Simulation summary

InGaAl2Se6 [R3], +3.38% shear, axes [0001] and [1-100] / PET-OMat-S (machine-learned potential) / strain energy per atom 1.450 meV/atom / shear stress component 0.616 GPa
Na2La2Si3O10 [I4/mmm], -2.4% (001) biaxial strain / PET-OMAD-S (machine-learned potential) / strain energy per atom 6.428 meV/atom / average of the two in-plane principal stresses (tension taken as positive) -5.446 GPa
WMoCo6 [P-6m2], +3.6% shear strain between [1-100] and [0001] / EAM (force field) / strain energy per atom -25.59 meV/atom / shear stress component 1.405 GPa
GaAsP2, sheet, uniaxially strained by +0.75% along a shortest lattice vector / DFT-PBEsol / strain energy per atom 0.480 meV/atom / uniaxial stress as force per unit width (positive for tension) 0.565 N/m
ordered Na0.8Li0.2F [I4/mmm], -1% (001) biaxial strain / DFT-PBE / strain energy per atom 0.807 meV/atom / average of the two in-plane principal stresses (tension taken as positive) -1.084 GPa
Ga2AlP2Sb [Imm2], -0.75% (001) biaxial strain / CHGNet 0.3.0 (machine-learned potential) / strain energy per atom 0.452 meV/atom / average of the two in-plane principal stresses (tension taken as positive) -0.392 GPa
germanium selenide, sheet, uniaxially strained by +1.5% along a shortest lattice vector / DFT-PBE / strain energy per atom 0.914 meV/atom / uniaxial stress as force per unit width (positive for tension) 0.486 N/m
Sc5InN6 [C2/m], +3% equibiaxial strain in (001), other strain components zero / PET-MAD-S 1.6+D3(BJ) (machine-learned potential) / strain energy per atom 27.97 meV/atom / average of the two in-plane principal stresses (tension taken as positive) 12.05 GPa
ZrSe2 [P-3m1], +2% uniaxial strain along [1-100], other dimensions held / MACE-MPA-0+D3(BJ) (machine-learned potential) / strain energy per atom 3.183 meV/atom / uniaxial stress σ (positive in tension) 2.033 GPa
YMn3Nb3Ge6 [P6mm], -0.8% biaxial strain in the (0001) plane / MACE-MPA-0 (machine-learned potential) / strain energy per atom 1.727 meV/atom / average of the two in-plane principal stresses (tension taken as positive) -2.043 GPa
ordered NiGe0.5Si0.5 [Pmn21], under uniaxial strain of +1.5% in the [001] direction, other dimensions fixed / PET-MAD-S 1.6 (machine-learned potential) / strain energy per atom 1.666 meV/atom / uniaxial stress σ (positive in tension) 2.804 GPa
epsilon-tantalum nitride [P-62m], +3% (0001) biaxial strain / PET-OMAD-S (machine-learned potential) / strain energy per atom 37.59 meV/atom / average of the two in-plane principal stresses (tension taken as positive) 17.14 GPa
titanium dioxide(B) [C2/m], +0.8% (001) biaxial strain / PET-OMat-S (machine-learned potential) / strain energy per atom 1.619 meV/atom / average of the two in-plane principal stresses (tension taken as positive) 2.608 GPa
Ta2Nb4C3 [P-3m1], [1-100] axis strained uniaxially by -1.5% / SevenNet-l3i5 (machine-learned potential) / strain energy per atom 2.441 meV/atom / uniaxial stress σ (positive in tension) -3.620 GPa
TlGaSeTe [P-6m2], -0.75% uniaxial strain along [1-100] / PBE+D3(BJ) / strain energy per atom 0.263 meV/atom / uniaxial stress σ (positive in tension) -0.287 GPa
ordered Si0.5Ge0.5 [R-3m], [11-20] axis strained uniaxially by +1% / DFT-PBE / strain energy per atom 0.950 meV/atom / uniaxial stress σ (positive in tension) 1.349 GPa